Calculated properties

ordered Mg₀.₂Hg₀.₈S (I-4m2, no. 119), n-type carriers by r2SCAN with spin–orbit coupling (remark: The undoped crystal's own electrons and holes change the coefficient by 10 μV/K or more up to 10¹⁸ per cm³ at 600 K and up to 10¹⁸ at 900 K, and the second set's often at heavier doping and lower temperature too. Those values hang on the gap, and on giving electrons and holes the same relaxation time. r2SCAN usually makes a gap too narrow. HSE06 gives these bands a gap of 0.94 eV) => S (900 K, doping 1e+18 cm⁻³) -183 μV K⁻¹, S (900 K, doping 1e+19 cm⁻³) -157 μV K⁻¹, S (900 K, doping 1e+20 cm⁻³) -61 μV K⁻¹